DFT results

With the study of doping limits (r2SCAN, against HSE06's band edges), we obtain for PbMg38O39 (space group I4/m, no. 87) a p-type pinning energy relative to the VBM of -0.77 eV and an n-type doping limit (E_CBM − E_F) of 4.25 eV.
Calculations on Zr3GeO (space group Cmcm, no. 63) with r2SCAN meta-GGA yield a modulus of rigidity of 83 GPa and a Young's modulus E of 212 GPa.
With r2SCAN+rVV10, we obtain for majindeite (Mg2Mo3O8) an enthalpy of formation of -2.5 eV atom⁻¹.
With r2SCAN meta-GGA, we obtain for a (100) slab of Cd2GeS4 (space group I-4, no. 82) an E_surf of 0.7 J m-2.